At the PBEsol level, the Y2CuTe(1 0 0) surface in Cmcm (8.1-Å-thick slab) shows a work function of 3.35 eV.

According to PBEsol, the Mg3Au2Ag2(10-11) surface in R-3m (11.7-Å-thick slab) has a work function of 3.73 eV.

According to PBEsol, the Sn5Se4(0 1 0) surface in P21/c (5.7-Å-thick slab) (remark: doubtful) has a work function of 4.60 eV.

According to mBEEF, the Ag3Al(0 0 1) surface in C2/c (11.7-Å-thick slab) has a work function of 4.69 eV.

At the vdW-DF-cx level, the ScPd6Ga2(1 1 0) surface in C2/m (7.7-Å-thick slab) shows a work function of 4.52 eV.

According to r²SCAN, the WMn2Si(1 1 0) surface in Fm-3m (4.1-Å-thick slab) (remark: doubtful) has a work function of 4.86 eV.

According to HSE06, the NiCu8Ga6(10-11) surface in R-3 (11.0-Å-thick slab) has a work function of 4.51 eV.

At the r²SCAN level, the (001) surface of ZrGe3 in Cmcm (11.5 Å film) shows a work function of 4.40 eV.

At the LDA level, the TaMnFeSn(1 1 0) surface in F-43m (12.9-Å-thick slab) (remark: doubtful) shows a work function of 4.78 eV.

At the PBEsol level, the (100) surface of Y2Cu2O5 in C2/m (5.7 Å film) shows a work function of 5.07 eV.

At the r²SCAN level, a (101) thin film of Hf3Zn2In (approximately 12 Å in thickness, {301}-oriented in the parent tetragonal frame, copper in place of the outermost zinc) shows a work function of 3.99 eV.

At the PBEsol level, the (101) surface of V3Rh2 in I4/mmm (8.6 Å film) shows a work function of 4.44 eV.

According to r2SCAN+SOC, the Hf3ZrCN2(11-20) surface in R3m (8.0-Å-thick slab) has a work function of 3.44 eV.

At the PBEsol+SOC level, the TiV2Mn(1 0 0) surface in Immm (4.4-Å-thick slab) (remark: doubtful) shows a work function of 3.76 eV.

At the r²SCAN level, the Sr3Ti2O6(1 0 1) surface in I4/mmm (7.6-Å-thick slab) shows a work function of 2.00 eV.

At the optB88-vdW level, the (010) surface of CaIn2SnBi2 in Pmc21 (10.7 Å film) shows a work function of 2.70 eV.

According to vdW-DF, a (10-11) thin film of Mg2LaAs2 (film thickness ~10 Å, plane indexed on the ordered lattice, P replacing the outermost As atoms) has a work function of 3.99 eV.

At the r2SCAN+rVV10 level, the Ti3Fe2Pd(1 1 0) surface in P4/mmm (4.1-Å-thick slab) shows a work function of 4.30 eV.

At the PBEsol level, the V3Mo2Pd(1 1 0) surface in P4/mmm (8.7-Å-thick slab) shows a work function of 4.73 eV.

According to r2SCAN+rVV10, the V3Ir(1 1 0) surface in Fm-3m (4.2-Å-thick slab) has a work function of 4.74 eV.

At the PBEsol level, a neutral vacant Nb site in a sheet of TaNbAgS4 (28-atom supercell) (remark: doubtful) shows a work function of 5.93 eV.

According to r²SCAN, S-site As (next to 2 Cu and 2 Zr) in a sheet of Cu2ZrS3 (1 in every 18 substituted) (remark: doubtful) has a work function of 5.72 eV.

According to PBEsol, the Co2Pd2Ni3(11-20) surface in R3m (3.9-Å-thick slab) has a work function of 4.71 eV.

According to MS0, an atomically thin sheet of Hf3Se2 in I4/mmm (number of layers: 1) (remark: doubtful) has a work function of 3.85 eV.